r2SCAN+rVV10 predicts that a sheet of alpha-SnO [P4/nmm] (1 layer) has an electron affinity of 2.39 eV. Experiment gives SnO (P4/nmm) an electron affinity of 3.8 eV (printed film about 4 nm thick, UPS). MACE-MPA-0+D3(BJ) (machine-learned potential) predicts that ScSiGeNbO8 [I-4m2] has an elastic constant C44 of 70.05 GPa, a highest zone-centre vibration of the computed cell of 975.0 cm⁻¹, an energy of mixing from ScSi2NbO8 and ScGe2NbO8 in the I-4m2 structure of 3.091 meV/atom, a Poisson's ratio (Hill average) of 0.331, a longitudinal speed of sound in a polycrystal of 8.247 km/s and a transverse speed of sound in a polycrystal of 4.145 km/s. PBEsol gives a neutral Zn-on-Sn antisite in ZnSnO3 [R32] (40-atom cell) a theoretical gap between filled and empty levels of 0.000 eV. PBE predicts that the (11-20) face of w-BN (7.7 Å thick layer) has an ionization energy of 6.63 eV. rSCAN gives a film with its surfaces parallel to the (0001) planes of TaGe2 (roughly 9 angstroms thick) a density of states within about 0.2 eV of the Fermi level of 0.759 states/eV per atom. HSE06@PBE gives the (11-20) surface of MgSiN2 [R-3m] (8.5 Å film) an electron affinity of 1.89 eV. PBE+D3 gives the (1 0 0) face of Bi2O2S [I4/mmm] (3.8 Å thick layer) an ionization energy of 5.11 eV. PBE+D3 predicts that the (1 1 0) face of CsCl-type LiAg [Pm-3m] (13.2 Å thick layer) (remark: doubtful) has a density of states within about 0.2 eV of the Fermi level of 0.304 states/eV per atom. optB88-vdW predicts that the (0001) face of Ni3Sn [P6_3/mmc] (4.3 Å thick layer) has a density of states within about 0.2 eV of the Fermi level of 1.457 states/eV per atom. PBEsol gives the (11-20) face of InGaNAs [P3m1] (5.6 Å thick layer) a mean distance to the nearest neighbour of 2.074 Å, a distance between the film's outermost nuclei of 4.572 Å and a shortest distance between two atoms of 1.845 Å. PBEsol gives S substituting for F in PbF2 [R-3m] (under -3% of biaxial strain in the (111) plane, 1 in 16) a substitution energy of 5.37 eV. r2SCAN predicts that rorisite (CaFCl) has a theoretical band gap of 6.28 eV. PBEsol predicts that B-site O in perovskite-type LaRh3B (x_O = 14.3%) (remark: doubtful) has a density of states within about 0.4 eV of the Fermi level of 0.598 states/eV per atom. r2SCAN predicts that a neutral Zr-site vacancy in ordered Zr0.5Ti0.5Si [P2_1/m] (periodic cell with 32 atoms) has a density of states within about 0.4 eV of the Fermi level of 0.419 states/eV per atom. PBEsol gives otavite (CdCO3) [R-3c] a theoretical widest gap near the Fermi level of 2.449 eV and a theoretical gap between filled and empty levels of 2.449 eV. PBEsol predicts that the (311) surface of CoCu2 [Fm-3m] (6.6 Å film) (remark: doubtful: the cells may differ in a second way, such as a distortion that only some of them made, so their differences needn't come from the stated change) has a work function of 4.36 eV. revPBE+D3 predicts that MgZnSi2O6 [R3] has an electron effective mass of 0.35 electron masses. PBE predicts that the (1 1 0) face of zinc-blende BeTe (7.9 Å thick layer) has an ionization energy of 5.30 eV. LDA gives the (1 0 0) face of beta-InGaO3 (19.1 Å thick layer) (remark: doubtful: it includes the strain energy of another functional's geometry) a surface energy of 0.66 J/m². GW (G0W0 from PBEsol) gives RbKSn2O3 [R-3m] a theoretical band gap of 1.89 eV. revPBE gives the (110) surface of rock-salt InN [Fm-3m] (8.2 Å film) (remark: doubtful: it includes the strain energy of another functional's geometry) a surface energy of 1.29 J/m². PBE predicts that ordered WSe1.5Te0.5 [C2/m] has a hole mass (harmonic mean over directions) of 0.949 m_e. PBE predicts that the (0 1 0) face of Ge2BiSbTe5 [Cm] (12.1 Å thick layer) has an ionization energy of 4.34 eV. PET-MAD-S 1.6+D3(BJ) (machine-learned potential) predicts that an ultrathin sheet of As4P3Br3 [Cm] (1L) has a formation energy of -0.05 eV per atom.